DFT results

compound, case, functional, remark, ¹¹⁵In C_Q [MHz]
non-crystalline InGaZnO4 formed by cooling at 270 kelvin per picosecond, "In atom (bonded to 4 O; 3.87 Å from the defect) at an O vacancy holding one H (charge -1; as H on metal; the missing O was bonded to 2 In and 1 Ga; nearest metals Zn at 1.7 Å, In at 2.0 Å, In at 2.5 Å, Zn at 3.0 Å and Ga at 3.5 Å)", HSE06 on r2SCAN geometries, "such values missed their lab check, which had only other elements; a learned potential made the glass; it may ionize in a larger cell; metals trap two of the electrons, and in HSE06 such forms are almost never as stable as charge +1", 203